Pd<sub>5</sub>In (#12) | r²SCAN | ρ<sub>calc</sub>: 11.49 g/cm^3 | mean distance to the closest neighbouring atom: 2.794 Å | lattice parameter a: 4.848 Å | cell length b: 8.439 Å | cell length c: 4.833 Å | interaxial angle β in the conventional cell: 108.9 °
K<sub>2</sub>AgRhCl<sub>6</sub> (#225) | HSE | ρ<sub>calc</sub>: 3.284 g/cm^3 | mean distance to the closest neighbouring atom: 2.621 Å | lattice parameter a: 10.05 Å | average of the 12 shortest interatomic distances from the K site: 3.556 Å
zinc-blende SrO (#216) | HSE | ρ<sub>calc</sub>: 3.939 g/cm^3 | mean distance to the closest neighbouring atom: 2.421 Å | lattice parameter a: 5.590 Å | minimum distance from Sr to any other atom: 2.421 Å; vs measured: SrO (cubic, Fm-3m): density = 4.99 g/cm³ (single crystal, 300 K)
CsCl-type RhAl, -0.75% isotropic strain within the (001) plane | r²SCAN | ρ<sub>calc</sub>: 8.237 g/cm^3 | mean distance to the closest neighbouring atom: 2.572 Å | shortest Rh–X distance (X in the first shell): 2.572 Å | longest Rh–neighbour distance in the first coordination sphere: 2.572 Å | ε<sub>zz</sub> (z normal to the (001) plane): 0.685 %; vs measured: unstrained RhAl (Pm-3m): density = 8.1 g/cm³ (X-ray)
CaCdC<sub>2</sub>O<sub>6</sub> (#148) | r²SCAN | ρ<sub>calc</sub>: 3.812 g/cm^3 | mean distance to the closest neighbouring atom: 1.495 Å | lattice parameter a: 4.975 Å | cell length c: 16.62 Å | average of the 6 shortest interatomic distances from the Cd site: 2.306 Å
ordered Sn<sub>0.5</sub>Si<sub>0.5</sub>C (#160) | r2SCAN+rVV10 | ρ<sub>calc</sub>: 5.269 g/cm^3 | mean distance to the closest neighbouring atom: 1.954 Å | lattice parameter a: 3.032 Å | cell length c: 40.58 Å | mean first-shell distance ⟨R⟩ for the Sn site: 2.378 Å
TiGe2 (Pnma) | r²SCAN | ρ<sub>calc</sub>: 6.523 g/cm^3 | mean distance to the closest neighbouring atom: 2.593 Å | lattice parameter a: 6.077 Å | cell length b: 3.633 Å | cell length c: 8.908 Å | average of the 9 shortest interatomic distances from the Ti site: 2.734 Å; vs measured: TiGe2 (TiSi2 type, Fddd): density = 6.69 g/cm³ (X-ray)
Mg<sub>3</sub>Cd<sub>2</sub>ZnSe<sub>6</sub> (#156) | GGA-PBEsol | ρ<sub>calc</sub>: 4.412 g/cm^3 | mean distance to the closest neighbouring atom: 2.555 Å | lattice parameter a: 4.204 Å | cell length c: 20.58 Å | average of the 4 shortest interatomic distances from the Se site: 2.575 Å